Crystal & Symmetry & Theory & Shear elastic modulus [GPa] & Young's modulus of elasticity [GPa] & Poisson's ratio (μ) & Density [g/cc] & Incompressibility K [GPa] & Elastic anisotropy index Aᵁ & experiment \\
\hline
ZnRhY$_{2}$ & P2$_{1}$/m, No. 11 & r2SCAN & 20.1 & 55.6 & 0.38 & 6.45 & 77.0 & 0.68 & - \\
Fe$_{5}$SnP$_{6}$O$_{24}$ & R3, No. 146 & r2SCAN+U & 46.5 & 126 & 0.36 & 3.66 & 146 & 0.64 & - \\
Al$_{2}$SiTe & I-42d, No. 122 & r2SCAN+rVV10 & 32.7 & 83.0 & 0.27 & 3.32 & 59.8 & 0.43 & - \\
TaYGe & P4/nmm, No. 129 & r2SCAN & 62.2 & 158 & 0.27 & 8.98 & 111 & 1.8 & - \\
Ca$_{4}$GeP$_{4}$ & P4$_{2}$/nmc, No. 137 & r2SCAN & 33.9 & 85.1 & 0.25 & 2.78 & 57.2 & 0.20 & - \\
Ir$_{9}$RuMn$_{2}$ & P4/mmm, No. 123 & r2SCAN & 197 & 488 & 0.24 & 19.2 & 311 & 0.28 & - \\
Ba2Ag3GaAl4 & P-4m2 & r2SCAN & 24.4 & 63.8 & 0.31 & 5.49 & 55.8 & 0.73 & - \\
ZnCaSr$_{2}$Ba & P4/mmm, No. 123 & r2SCAN & 10.1 & 25.1 & 0.24 & 2.87 & 16.0 & 0.34 & - \\
Li$_{2}$MoO$_{6}$Te & P2$_{1}$/c, No. 14 & r2SCAN & 31.4 & 79.0 & 0.26 & 4.53 & 53.2 & 0.69 & density 4.548 g/cm³ (X-ray density, X-ray structure determination) \\
Ta$_{2}$TiC$_{3}$ & Immm, No. 71 & r2SCAN & 230 & 555 & 0.21 & 11.4 & 315 & 0.11 & - \\
FeIr2Zn & P4/mmm & r2SCAN & 108 & 282 & 0.31 & 15.5 & 247 & 0.71 & - \\
CoAlF6 & P-1 & r2SCAN+U & 49.4 & 107 & 0.08 & 3.71 & 35.5 & 2.8 & - \\